Crystal	Case	Functional	Remark	Shift of the onset of the O K-edge absorption (relative to the same atom without the defect) [eV]	Shift of the centroid of the O K-edge absorption (relative to the same atom without the defect) [eV]
InGaZnO₄ (amorphous)	O atom (neighbours Ga at 1.93 Å (which has 4 O), Zn at 1.96 Å (3 O), In at 2.13 Å (5 O), In at 2.48 Å (5 O); 2.03 Å from the defect) at an O vacancy (charge +2; the missing O was bonded to 2 In and 1 Zn; nearest metals In at 1.9 Å, In at 2.3 Å, Zn at 2.4 Å, Ga at 3.4 Å and Ga at 3.5 Å)	LAK with a full core hole on r²SCAN geometries	such values missed their lab check; a learned potential made the glass; includes a lasting rearrangement of the glass	0.10	-0.26